| formula | case | theory | remark | result |
|---|---|---|---|---|
| O2 on the (0001) face of β-Si3N4 carrying 6.0 Si–H and 6.0 NH per square nanometre | intact molecule, surface coverage 0.67 nm^-2 | r2SCAN+rVV10 | at best metastable, as a reacted form is lower in r2SCAN+rVV10; a bond of the surface opens | closest bonding distance of adsorbate O to surface Si 1.67 angstrom; shortest N-H···O hydrogen bond length, from surface H to acceptor O 2.03 angstrom; largest change in O-O bond length on adsorption 0.338 angstrom |
| iPrOH adsorbed on bare Si0.5Ge0.5(100), with buckled dimers (p(2×2)) | coverage 0.82 per nm², intact | r2SCAN+rVV10 | one random arrangement of the alloy | closest bonding distance of adsorbate O to surface Si 1.89 angstrom; largest adsorption-induced change in C-O bond length 0.081 angstrom; largest change in C-C bond length on adsorption -0.016 angstrom; largest adsorption-induced change in O-H bond length 0.014 angstrom |